Calculated properties

r2SCAN+rVV10//rev-vdW-DF2 predicts that the reaction MoCp2Cl2* + Al(CH3)3* → MoCp2Cl* + Al(CH3)3Cl* on Mo(110) (remark: the same calculation in rev-vdW-DF2 missed its lab check; the barrier may be far too high, as the path may not begin at the reactant's lowest pose; DFT didn't follow the whole path) has an activation barrier with respect to the separately adsorbed reactants of 0.92 eV. RPBE//rev-vdW-DF2 gives the reaction Ru(acac)* + O* → Ru(CH3C(O)CHC(CH2)O)* + OH* on Ru(10-15) (acac: acetylacetonate) an activation barrier with respect to the separately adsorbed reactants of 1.79 eV. optB88-vdW//rev-vdW-DF2 gives the step from cyclo[CH2CH2CHCHCH2CHCHCH]* and O* (initial state) to cyclo[CCH2CH2CHCHCH2CHCH]* and OH* (final state) on the Rh(211) facet (remark: the same calculation in rev-vdW-DF2 missed its lab check) an activation barrier with respect to the separately adsorbed reactants of 1.27 eV. rev-vdW-DF2 gives the reaction Ti(CH3CH(CH3)O)4(NH)* + H* → Ti(CH3CH(CH3)O)3(NH)* + CH3CH(CH3)OH* on N/Ti-terminated TiN(100) (remark: this method missed its lab check; the saddle is only one stage's, and another may be higher; DFT didn't follow the whole path) an activation barrier with respect to the separately adsorbed reactants of 0.81 eV. rev-vdW-DF2 gives the bimolecular surface step Rh(PF3)2(ad) + Al(CH3CH(CH2)CH3)3Cl(ad) → Rh(CH3CH(CH2)CH3)(PF3)2(ad) + Al(CH3CH(CH2)CH3)2Cl(ad) on the Al/Rh-terminated (110) facet of RhAl (remark: this method missed its lab check) an activation barrier with respect to the separately adsorbed reactants of 1.07 eV. rev-vdW-DF2 gives Ta(CH3CH(CH2)CH3)Br4* + H* → TaBr4* + CH3CH(CH3)CH3* on the Al-terminated Al3Ta(110) surface (remark: this method missed its lab check) an activation barrier with respect to the separately adsorbed reactants of 0.48 eV. rev-vdW-DF2 gives the reaction Mo(N(CH3)2)2N* + H* → Mo(N(CH3)2)N* + HN(CH3)2* on Mo/N-terminated β-Mo2N(001) (remark: this method missed its lab check; the saddle is only one stage's, and another may be higher; DFT didn't follow the whole path) an activation barrier with respect to the separately adsorbed reactants of 1.54 eV. optB88-vdW//rev-vdW-DF2 gives the reaction Ir(CH3CH(CH2)CH3)(CO)3* + H* → Ir(CO)3* + CH3CH(CH3)CH3* on Al/Ir-terminated IrAl(110) (remark: the same calculation in rev-vdW-DF2 missed its lab check) an activation barrier with respect to the separately adsorbed reactants of 1.05 eV. RPBE//rev-vdW-DF2 predicts that *WOF4 + *SiH3 → *WOF3 + *SiH3F on Si-terminated tetragonal-phase WSi2(112) (remark: the path may rise further; only an estimate, as no saddle converged) has an activation barrier with respect to the separately adsorbed reactants of 0.60 eV. r2SCAN+rVV10//rev-vdW-DF2 predicts that the reaction between adsorbed TiCl4 and adsorbed H giving adsorbed TiCl3 and adsorbed HCl on Si-terminated C49-TiSi2(021) (indexed with a < c < b) (remark: the same calculation in rev-vdW-DF2 missed its lab check; the path may rise further; only an estimate, as no saddle converged) has an activation barrier with respect to the separately adsorbed reactants of 0.67 eV. RPBE//rev-vdW-DF2 gives the reaction CH3CCH* + O* → CH2CCH* + OH* on W(110) an activation barrier with respect to the separately adsorbed reactants of 1.84 eV. RPBE//rev-vdW-DF2 gives TiI4(ads) + AlCl2(ads) → AlCl2I(ads) + TiI3(ads) on Al-terminated γ-TiAl(110) (remark: may include the slab's own magnetism; an adsorbed state has a lower form, perhaps behind a barrier; DFT didn't follow the whole path) an activation barrier with respect to the separately adsorbed reactants of 0.28 eV. r2SCAN+rVV10//rev-vdW-DF2 predicts that the reaction of adsorbed MoO2Cl2 with adsorbed Si to form adsorbed MoO2Cl and adsorbed SiCl on the Si-terminated (112) surface of MoSi2 in the tetragonal structure (remark: the same calculation in rev-vdW-DF2 missed its lab check; the surface itself rearranges) has an activation barrier with respect to the separately adsorbed reactants of 0.57 eV. r2SCAN+rVV10//rev-vdW-DF2 gives CH2C(O)CHC(O)CHO* + O* -> CH2C(O)CHC(O)CO* + OH* on Cu (111) (remark: the same calculation in rev-vdW-DF2 missed its lab check) an activation barrier with respect to the separately adsorbed reactants of 1.24 eV. RPBE//rev-vdW-DF2 gives CH3CC(O)CCHCHC* + O* -> CH2CC(O)CCHCHC* + OH* on Ir (111) an activation barrier with respect to the separately adsorbed reactants of 1.23 eV.